Computed values

| formula | space group | system | functional | remark | E_form [eV] |
|---|---|---|---|---|---|
| Cu5ZnO8 | F-43m | neutral interstitial oxygen, relative to the pure elements, supercell of 28 atoms | DFT-PBEsol | doubtful | 1.14 |
| Fe2Co3 | I4/mmm | neutral Fe-on-Co antisite (8-fold site), 25-atom cell, Fe-rich | DFT-PBEsol | - | 0.06 |